First-principles data

| formula | space group | system | theory | remark | result |
|---|---|---|---|---|---|
| elementary step CHCHCHO* + * → CHCHCH* + O* on Cu(111) | - | - | optB88-vdW//rev-vdW-DF2 | not checked against measurements | reaction energy (each species adsorbed separately) 0.71 eV |
| dissociative electron capture by gaseous FeOCl<sub>2</sub> to give FeCl<sub>2</sub>⁻ and atomic oxygen | - | - | r2SCAN-D4//ωB97X-D3(BJ) | not checked against measurements | thermochemical threshold energy at 0 K 1.17 eV |
| electron-attachment-induced cleavage of vapor-phase WOCl<sub>4</sub>(C<sub>2</sub>H<sub>4</sub>) into neutral WCl<sub>4</sub>(C<sub>2</sub>H<sub>4</sub>) and the atomic oxygen anion | - | - | r2SCAN-D4//ωB97X-D3(BJ) | not checked against measurements; a ground state's spin is unsure | thermochemical threshold energy at 0 K 4.41 eV |
| Al | Fm-3m | Ti-S pair (Ti on Al's site and S off-centre on a vacant Al site), 108-site supercell, 2.42 Å apart, on lattice sites 2.82 Å apart, sharing 4 host neighbours, S beside 5 Al | r²SCAN | this method missed its lab check on indium's pairs in Cu and Ag; may include binding to the vacancy beside S; the interaction reaches far, so further shells and periodic images may matter | binding energy (positive if they attract) 0.196 eV |
| gaseous NiCl⁺ | - | triplet, cation of: nickel monochloride | ωB97X-D3(BJ) | - | Hirshfeld charge on the Ni atom 0.92 e; Hirshfeld charge on the Cl atom 0.08 e; Hirshfeld spin population on the Ni atom 1.57; Hirshfeld spin population on the Cl atom 0.43 |
| θ-Al2O3 | C2/m | N on O's site, charge +2, spin 1/2, on the O site with 3 Al at a mean 1.83 Å, about C1 symmetry, nucleus: Al with 4 O at 1.72 to 1.85 Å, 2.7 Å from the atom with the most spin | DD-PBE0 on HSE06 geometries | - | quadrupole coupling eQVzz/h of ²⁷Al 13.7 MHz; net spin on the atom (in its Voronoi cell) 0.000 electrons |
| Zn(CH<sub>4</sub>N<sub>2</sub>S)(H<sub>2</sub>O)<sub>5</sub>²⁺ (aq) | - | octahedral, singlet, ligand bound by 1 S; ligand, in any protonation state: thiourea | B3LYP-D4/C-PCM with 12 explicit outer waters | - | mean bond length from Zn to the ligand's S 2.501 Å; mean bond length from Zn to water 2.163 Å; number of hydrogen bonds donated to the outer waters 9; number of hydrogen bonds accepted from the outer waters 3 |
| MoO<sub>2</sub>Cl<sub>2</sub> adsorption on chlorinated monoclinic HfO<sub>2</sub>(-111) bearing 2.3 μ1-Cl and 6.9 μ2-Cl per nm² | - | adsorbed as the whole molecule, 0.76 per square nanometre | ωB97M-V//r2SCAN+rVV10 | not checked against measurements | adsorption energy (negative if bound) -0.52 eV |
| the gas-phase ligand exchange TaCl5 + AlI3 → TaCl4I + AlClI2 | - | - | collision-limit rate theory on ωB97M-V//ωB97X-D3(BJ) | not checked against measurements; no saddle was found, and the real rate may be far lower | log10 of an upper bound on the rate constant in cm³ molecule⁻¹ s⁻¹ (100 °C, high-pressure limit) -10.0; log10 of an upper bound on the rate constant in cm³ molecule⁻¹ s⁻¹ (200 °C, high-pressure limit) -9.9; log10 of an upper bound on the rate constant in cm³ molecule⁻¹ s⁻¹ (300 °C, high-pressure limit) -9.8; log10 of an upper bound on the rate constant in cm³ molecule⁻¹ s⁻¹ (400 °C, high-pressure limit) -9.8 |
| low-density a-InGaZnO<sub>4</sub> model with ρ = 5.24 g·cm⁻³ | - | O atom (bonded to 3 In and 1 Ga; 3.27 Å from the defect) at interstitial H (charge -1; as a hydroxyl; nearest metals Zn at 2.4 Å, In at 2.7 Å, Zn at 2.8 Å, In at 2.9 Å and In at 2.9 Å) | LAK on r2SCAN geometries | such values missed their lab check; a learned potential made the glass; it may ionize in a larger cell; metals trap two of the electrons, and in HSE06 such forms are almost never as stable as charge +1 | quadrupole coupling C_Q of ¹⁷O 2.27 MHz |
| Mo | Im-3m | Fe on Mo's site | RPBE | the same calculation in PBEsol missed its lab check | isotropic principal value of the elastic dipole (positive if it expands the crystal) -4.8 eV |
| H atom transfer from adsorbed SiH<sub>2</sub>N(CH<sub>3</sub>)<sub>2</sub> to the Si-terminated (112) surface of tetragonal MoSi<sub>2</sub>, leaving SiHN(CH<sub>3</sub>)<sub>2</sub>* | - | - | rev-vdW-DF2 | not checked against measurements; the surface itself rearranges | reaction energy (each species adsorbed separately) -0.10 eV |
| adsorbed layer of N atoms on Al/Ni-terminated NiAl(110) | - | A = 0.94 nm² | rev-vdW-DF2 | not checked against measurements | mean formation energy per adsorbate (1.1 per nm², against N2(g)) -0.42 eV |
| perovskite SrTiO3 with 3 La for Sr and 3 Al for Ti in 8 formula units | - | one quasi-random cell, stress-free, space group P1, pseudocubic axes a ≤ b ≤ c, single domain at 0 K and fixed strain | GGA-PBEsol | the same calculation in r2SCAN+rVV10 missed its lab check; a very soft mode makes the permittivity uncertain along one axis; omits the quantum motion that keeps real SrTiO3 non-polar | mean static permittivity 106; static permittivity along a 101; static permittivity along b 169; static permittivity along c 47.2 |
| model 4 of a 4H-SiC slab with SiO<sub>2</sub>-covered polar surfaces | - | C atom (bonded to 2 H at 1.08 to 1.09 Å and 2 C at 1.60 Å; bonded to the added H; 0.6 Å into the 4H-SiC from the interface at the Si face (0001) of 4H-SiC) at a regular C-C bond with added H (charge -1; 0.5 Å into the 4H-SiC from the interface at the Si face (0001) of 4H-SiC) in a stack | HSE06 ΔSCF | atoms' shifts narrowly missed their lab check; one small model of the interface; the named bond stays whole, and another breaks | core-level C 1s binding-energy shift (relative to the mean line inside the 4H-SiC without the defect) 0.91 eV |
| a regular O atom near the interface of amorphous HfO2 on amorphous In2O3 | - | 0.7 Å into the amorphous HfO2 from interface 2, total charge +1, reaction: O-H → H on another O, sought towards the channel's middle | r2SCAN + transition-state theory with a kT/h prefactor | one path at one site in one model; not checked against measurements | log10 of the zero-point-corrected forward rate per second (at 125 °C) 3.9; log10 of the zero-point-corrected forward rate per second (at 400 °C) 7.8; log10 of the zero-point-corrected reverse rate per second (at 125 °C) 1.5; log10 of the zero-point-corrected reverse rate per second (at 400 °C) 6.4 |
| Cl-passivated Si(001)-(2×1) | - | reaction P(SiH3)3(g) + Cl* → P(SiH3)2* + SiH3Cl(g) (exchange with a surface group; the two bonds swap partners) at a surface Ge atom next to Ge, surface supercell of 2.36 nm² | r2SCAN+rVV10 | not checked against measurements; includes a rearrangement after desorption | desorption energy of the gaseous product -0.34 eV |
| CuAu-type InGaAs<sub>2</sub> | - | Y substitutional on Ga (YGa), In and Ga in alternate (001) planes (the real alloy is mostly random), charge 0, atom: Ga with 4 As at 2.43 to 2.49 Å, 4.3 Å from the defect | HSE06 ΔSCF on r2SCAN geometries | such values missed their lab check, which had only other elements; one k-point can split like atoms by about 0.3 eV | core-level Ga 2p binding-energy shift (relative to the perfect crystal) -0.03 eV |
| cobalt disilicide | Fm-3m | unsupported 3.01-nm-thick nanosheet with (110) faces, made, 16-monolayer film, J ∥ [1-10], 300 K | PBEsol on rescaled r2SCAN geometries | not checked against measurements | ballistic conductance per width 27.6 G₀/nm; ballistic conductance per cross-sectional area 0.712 ×10¹⁵ S/m²; ratio to the bulk's ballistic conductance per area 0.885; ratio to the bulk's conductivity (at the same constant relaxation time) 0.761 |
| F on O's site in amorphous In-Zn oxide (In:Zn = 5:1) | - | at an O site originally bonded to Zn at 1.97 Å, Zn at 2.01 Å, In at 2.16 Å, In at 2.18 Å | DD-PBE0 | a learned potential made the glass; not checked against measurements; one site in one model | transition level below conduction band (+1/-1) -1.02 eV |
| gas-phase dissociative electron attachment e⁻ + Si(tBu)Cl2 → Si(tBu)Cl⁻ + Cl | - | - | r2SCAN-D4//ωB97X-D3(BJ) | not checked against measurements | thermochemical threshold energy at 0 K 2.56 eV |
| an extra Ga atom in amorphous SiO2 | - | charge +1, mean over cells | r²SCAN | a learned potential made the glass | Bader charge of Ga (at the start of migration) 0.87 e; net spin moment (at the start of migration) 0 μB; distance from Ga to its nearest atom (at the start of migration) 2.44 Å; strain energy of the glass (at the start of migration) 0.33 eV |
| solid Al(C9H19N2)2Cl (C9H19N2 has SMILES CCC(=NC(C)C)[N-]C(C)C) | - | crystal of discrete molecules packed in C2/c, 2 f.u. in the primitive cell | rev-vdW-DF2 | - | density 1.149 g/cm³; lattice constant along the unique axis 7.983 Å |
| an isolated pair of neutral Sc and Cr atoms | - | lowest electronic state found, relative to the separate atoms | scalar-relativistic MP2 | not checked against measurements; far from CCSD(T), as second order isn't enough | interaction energy (1.1 Å apart) 34.08 eV; interaction energy (1.2 Å apart) 18.45 eV; interaction energy (1.3 Å apart) 9.929 eV; interaction energy (1.4 Å apart) 4.043 eV |